Compound & Case & Functional & Remark & ¹⁷O C_Q [MHz] & Asymmetry parameter η of the electric field gradient tensor \\
\hline
a-InGaZnO$_{4}$ at a low density of 5.24 g/cm³ & O atom (neighbours Zn at 2.06 Å (which has 3 O), In at 2.13 Å (5 O), In at 2.15 Å (6 O), In at 2.19 Å (5 O); 3.25 Å from the defect) at interstitial H (charge -1; as H on metal; nearest metals Zn at 1.6 Å, Zn at 1.7 Å, In at 3.3 Å, Zn at 3.4 Å and Zn at 3.4 Å) & LAK on r²SCAN geometries & such values missed their lab check; a learned potential made the glass; usually not the lowest form at this charge & 2.61 & 0.75 \\